DFT results

According to HSE06 ΔSCF on r2SCAN geometries, a Nb–vacancy defect pair (Nb_Zr–V_Zr) in monoclinic zirconia (charge -3, atom: Nb with 7 O at 1.81 to 2.40 Å, part of the defect) (remark: such values missed their lab check, which had only other elements) has a ΔEB(Nb 3d) relative to Nb_Zr (q = +1) of -1.18 eV. According to r2SCAN ΔSCF, a Nb–H defect pair (Nb_Mo–H_i) in 2H-molybdenum disulfide (P63/mmc) (2H polytype, at the measured lattice, charge 0, atom: Nb with 6 S at 2.42 to 2.46 Å, part of the defect) (remark: such values missed their lab check, which had only other elements) has a ΔEB(Nb 3d) relative to Nb_Mo (q = -1) of 0.50 eV, an initial-state term of ΔEB(Nb 3d) (reference: Nb on the Mo site, defect charge -1) of 0.51 eV and a final-state relaxation contribution to the Nb 3d BE shift (reference: Nb on the Mo sublattice at charge -1) of -0.01 eV.